Formula, Space group, Case, Theory, Remark, Result
Dy3Sc2Te7, C2/m, -, r²SCAN, -, elongation of the Wulff polyhedron 1.04; equilibrium morphology flatness 1.112; largest {hkl} Wulff area fraction 37 %; ⟨γ⟩_Wulff 0.45 J m-2; 5 nm particle formation energy -1.428 eV atom⁻¹; sphericity of the equilibrium crystal shape 0.90
Zr3SnO8, P-43m, interstitial Mg, "the study of a defect (r2SCAN, against HSE06's band edges)", -, "formation energy of the defect with the Fermi level at mid-gap, under growth conditions that favour it 2.96 eV; midgap interstitial formation energy E_form relative to the elemental phase -0.22 eV"
(100)-oriented MgZr3N surface, Pm-3m, -, r²SCAN, "on the Zr2N side of (100), with the saddle 0.40 eV below the gas", "Ea(H2O(g) dissociative adsorption, r2SCAN) 0.00 eV"
LiBaYTe3, Cmcm, -, r2SCAN+rVV10, -, mass per unit volume 5.33 g/cm3; energy above the convex hull of competing phases -21 meV/atom; cohesive energy (E_coh) 4.36 eV atom⁻¹